First-principles data

HISS predicts that a (110) film of MgZrZn<sub>2</sub> intermetallic (film thickness ~9 Å) has an E<sub>vac</sub> − E<sub>F</sub> of 3.89 eV. HSEsol predicts that the Cd<sub>2</sub>STe(100) surface (space group Pmn2<sub>1</sub>) (8.7 Å thick) has a computed minimum vertical band gap of 2.323 eV. DFT (PBEsol) gives LaCuIrGe<sub>2</sub> (lanthanum copper iridium germanide) (space group I-4m2) an elastic constant C<sub>33</sub> of 172.4 GPa, an elastic constant C<sub>44</sub> of 57.10 GPa, a Hill-averaged Poisson ratio of 0.347, a polycrystalline P-wave velocity of 4.238 km s⁻¹, a transverse wave speed c<sub>T</sub> in a polycrystalline solid of 2.053 km s⁻¹ and a θ<sub>D</sub> from the mean sound velocity of 261.6 K. SG4 predicts that YWO<sub>4</sub> (yttrium tungsten oxide) (space group C2/c) has a near-Fermi-level density of states (DOS, window half-width ≈ 0.4 eV) of 0.470 states/eV per atom.